We ran r²SCAN+rVV10 on iron cluster (n = 4) on a bare TaC(100) substrate (most stable of the structures adsorbed flat) and found that its shortest Fe-Fe bond length in the cluster is 2.43 Å, its distance to the nearest surface C atom is 1.93 Å, its net atomic charge summed over the cluster, Bader method is 0.56 e, its cluster-projected net spin moment, Hirshfeld scheme is 12.4 μB and its cluster–support adhesion energy, E_adh (gas-phase cluster fixed in the adsorbed geometry as reference, positive for binding) is 9.38 eV.
We ran r²SCAN+rVV10 on the Fe_2 cluster on a 1T-PtSe2 monolayer (most stable of the structures adsorbed flat) (remark: the flat form may be barely stable, or a saddle; the flat form isn't level) and found that its shortest Fe-Fe bond length in the cluster is 2.19 Å, its distance to the nearest surface Se atom is 2.42 Å, its net atomic charge summed over the cluster, Bader method is 0.75 e, its cluster-projected net spin moment, Hirshfeld scheme is 6.5 μB and its cluster–support adhesion energy, E_adh (gas-phase cluster fixed in the adsorbed geometry as reference, positive for binding) is 2.37 eV.